| Formula | Symmetry | Functional | E_form [eV per atom] |
|---|---|---|---|
| Hf6Zn6N | Fd-3m | DFT-r2SCAN | -0.55 |